Re on Ga's site in wurtzite GaN in P63mc was studied in DD-RSH-CAM, where its shortest Re–N bond length, q = +4 equals 1.80 Å, its distance of the Re atom from the lattice site, charge +4 equals 0.03 Å, its shortest Re–N bond length, q = +3 equals 1.86 Å, its distance of the Re atom from the lattice site, charge +3 equals 0.05 Å, its shortest Re–N bond length, q = +2 equals 1.91 Å and its distance of the Re atom from the lattice site, charge +2 equals 0.06 Å.